Simulation summary

compound & space group & method & remark & result \\
\hline
Ca4Ag3In & Pmm2 & DFT (r2SCAN) & - & Bader volume averaged over Ca sites 16.4 Å³; Bader volume averaged over Ag sites 37.9 Å³; Bader volume averaged over In sites 42.0 Å³ \\
AlFeBr$_6$ & No. 8 & r²SCAN+U+rVV10 & - & Bader volume averaged over Fe sites 12.5 Å³; Bader volume averaged over Al sites 5.4 Å³; Bader volume averaged over Br sites 40.9 Å³ \\
AuPd$_6$V$_2$ & No. 69 & DFT (r2SCAN) & - & maximum spin moment within an atomic sphere 1.72 μ_B \\
Eu2Re2O7 & Ima2 & DFT (r2SCAN) & - & per-atom electron population of the occupied Eu(5d) states 0.9; band center ε_5d − E$_F$ of occupied Eu states -5.22 eV; per-atom electron population of the occupied Eu(4f) states 6.6; band center ε_4f − E$_F$ of occupied Eu states -0.65 eV; per-atom electron population of the occupied Re(5d) states 4.4; band center ε_5d − E$_F$ of occupied Re states -4.48 eV \\
Ca3RuBr3 & P21/m & r²SCAN+rVV10 & - & ΔH$_f$ -1.4 eV/atom \\
Ir2SnP & P21/c & DFT (r2SCAN) & - & real part of the relative permittivity at 633 nm 13; imaginary dielectric function ε$_2$(633 nm) 23 \\
Sn$_4$Ag$_4$Nd$_3$ & No. 71 & DFT (r2SCAN) & - & zz component of the Ag electric-field-gradient tensor in its principal axis system -3.09 ×10²¹ V/m²; Ag-site field-gradient asymmetry parameter 0.38 \\
Ta2W3Mo & Cmmm & DFT (r2SCAN) & - & per-atom electron population of the occupied Ta(5d) states 4.0; band center ε_5d − E$_F$ of occupied Ta states -2.35 eV; per-atom electron population of the occupied W(5d) states 4.9; band center ε_5d − E$_F$ of occupied W states -2.36 eV; per-atom electron population of the occupied Mo(4d) states 5.2; band center ε_4d − E$_F$ of occupied Mo states -2.63 eV \\
VBaCsS$_4$ & No. 11 & r²SCAN+rVV10 & - & Bader volume averaged over Cs sites 37.5 Å³; Bader volume averaged over Ba sites 26.3 Å³; Bader volume averaged over V sites 9.5 Å³; Bader volume averaged over S sites 33.2 Å³ \\
Sc8C4O & R-3m & DFT (r2SCAN) & - & volume-normalised absorption cross-section of a small spherical particle in water over 400–700 nm 18 μm²/μm³; volume-normalised absorption cross-section of a small spherical particle in water over 700–1350 nm 5.3 μm²/μm³ \\
buckhornite (AuBiPb$_2$Te$_2$S$_3$) & - & r²SCAN+rVV10 & - & orbital-resolved DOS at E$_F$ for Te 5p (eV⁻¹ per Te atom) 0.23; orbital-resolved DOS at E$_F$ for S 3p (eV⁻¹ per S atom) 0.007 \\
Ir$_2$Mg$_2$B & No. 71 & DFT (r2SCAN) & metallic, and in good metals electrons carry most of the heat & B/G ratio 2.83; longitudinal speed of sound 4.63 km/s; transverse elastic wave velocity v$_t$ 2.27 km/s; average sound velocity 2.55 km/s; θ$_D$ 312 K; minimum lattice thermal conductivity 0.86 W/m·K \\
Ti4V2Sn3C3 & C2/c & DFT (r2SCAN) & - & first-neighbor distance r(V–C) 2.07 Å; first-neighbor distance r(Ti–C) 2.12 Å; first-neighbor distance r(Ti–Sn) 2.92 Å \\
Al$_2$Ag$_2$Y & No. 139 & DFT (r2SCAN) & - & orbital-resolved DOS at E$_F$ for Y 4d (eV⁻¹ per Y atom) 1.03; orbital-resolved DOS at E$_F$ for Ag 4d (eV⁻¹ per Ag atom) 0.079; orbital-resolved DOS at E$_F$ for Al 3p (eV⁻¹ per Al atom) 0.49 \\
Be$_4$AuCu & No. 216 & DFT (r2SCAN) & - & lightness (L*) 72; CIE a* 3; CIELAB yellow-blue coordinate b* 9; chroma C* 10 \\
CuPt$_4$NiFe$_2$ & No. 99 & DFT (r2SCAN) & - & B$_0$ 220 GPa \\